RPBE on r2SCAN geometries run on CZr (Fm-3m), Fe dissolved, chemical potentials bounded by the elemental phases or spontaneous vacancy formation, competing compounds not considered (remark: the same calculation in r2SCAN missed its lab check) finished: activation energy for C-vacancy-mediated diffusion at equilibrium under Zr-rich conditions, referenced to the most stable site = 2.07 eV, Q (V_C mechanism, equilibrium, C-rich, from the most stable site) = 4.70 eV